formula; case; theory; remark; enthalpic barrier at 298 K from infinitely separated reactants along the doublet reaction path [kJ/mol]
gas-phase abstraction Ru(CH2CHCHCH2)(PhEt) + Br → Ru(cyclo[C(CHCH₃)CHCHCHCHCH])(CH₂CHCHCH₂) + HBr; PhEt: ethylbenzene; PW6B95-D3(BJ)//ωB97X-D3(BJ); "the same calculation in ωB97M-V missed its lab check on activation energies; the saddle lies below the separated products"; -29.1